{"compound": "initially clean m-HfO₂(001) with 11.4 HF/nm² adsorbed (rearranged structure)", "system": "cell area 1.05 nm²", "method": "r²SCAN+rVV10", "remark": "a rebuilt layer, which a real surface needn't reach", "nbb,broken per simulation cell": 4}
{"compound": "Si(100)-p(2×2) + 8.5 Cl/nm², adsorbed on the bare buckled-dimer surface", "system": "cell area 1.18 nm²", "method": "r²SCAN+rVV10", "remark": "a rebuilt layer, which a real surface needn't reach", "nbb,broken per simulation cell": 3}
{"compound": "F-substituted α-quartz SiO₂(0001) (1.4 O nm⁻² removed from the clean siloxane surface, 2 F added per O removed)", "system": "cell area 1.44 nm²", "method": "r²SCAN+rVV10", "nbb,broken per simulation cell": 0.0}